DFT results

Mn at the coincidence interface of Mo(110) with Ta-terminated WC-type TaN(0001), most stable site, one solute atom per 1.05 nm², matched at 15:14 surface cells, rotated by 0.4°, TaN strained by 1.4% and -0.7%
functional: DFT-r2SCAN
remark: an idealized interface, with no sites tried inside the TaN
distance between the manganese solute and its closest molybdenum neighbor: 2.69 Å
distance between the manganese solute and its closest tantalum neighbor: 2.76 Å
Bader partial charge of the Mn impurity atom: 0.17 e
Hirshfeld magnetic moment of the Mn solute: 3.35 Bohr magnetons
volume of the Voronoi polyhedron around the Mn solute: 16.3 Å³

Mn-doped Σ5 (310)[001] symmetric tilt grain boundary of bcc Mo, most favorable segregation site, 1 solute per 0.78 nm²
functional: DFT-r2SCAN
distance between the manganese solute and its closest molybdenum neighbor: 2.52 Å
Bader partial charge of the Mn impurity atom: 0.16 e
Hirshfeld magnetic moment of the Mn solute: 3.21 Bohr magnetons
volume of the Voronoi polyhedron around the Mn solute: 16.3 Å³